Simulation summary

formula	space group	case	method	remark	result
PdTe2	P-3m1	Pt substituting for Pd, 1 in 9	optB88-vdW	-	density of states within about 0.4 eV of the Fermi level 0.464 states/eV per atom
PtCoCu2	I-4m2	-	hybrid DFT (HSE06)	-	magnetic moment 0.65 μB/atom
orthorhombic tungsten trioxide	Pbcn	Ru-for-W substitution, 1 in 8	r2SCAN+rVV10	doubtful: it includes the strain energy of another functional's geometry	substitution energy 6.59 eV
24R-silicon carbide	R3m	Cu-for-Si substitution (site 5 of 8), 3.12% Cu	DFT (PBEsol)	-	largest spin moment on one atom 0.204 μB
TeAsCl	P3m1	sheet, 1 layer	HISS	doubtful	ionization potential 5.96 eV
monoclinic LiRuO3(001) surface	P21/m	21.3 Å film	DFT (LDA)	-	computed band gap 0.00 eV
monoclinic Ti2Nb3N5(010) surface	C2/m	6.5 Å film	hybrid DFT (HSE06)	-	computed band gap 0.00 eV
trirutile nickel antimonate	-	-	DFT (r2SCAN)	-	magnetic moment 0.22 μB/atom